Simulation summary

Task: estimate the r2SCAN+rVV10 result for TlRuAc₂ (0 0 1) [P4/mmm, no. 123].
Answer: specific surface energy 1.0 J/m^2

Task: estimate the GGA-PBE result for Re₃W₉Hf₄Ce₂ (0001) [P-3m1, no. 164].
Answer: specific surface energy 2.0 J/m^2

Q: What does GGA-PBE give for L12 Pd₃La (1 1 1) [Pm-3m, no. 221]?
A: The specific surface energy is 1.1 J/m^2.

Task: estimate the r2SCAN+rVV10 result for GaBaSiH (11-20) [P3m1, no. 156].
Answer: specific surface energy 0.9 J/m^2